Computed values

MoW₃Te₂Se₄S₂ (space group P3m1) was studied in r²SCAN+rVV10, where its reflectance at 450 nm equals 44 %, its reflectance at 550 nm equals 41 %, its reflectance at 633 nm equals 41 % and its reflectance at 650 nm equals 40 %.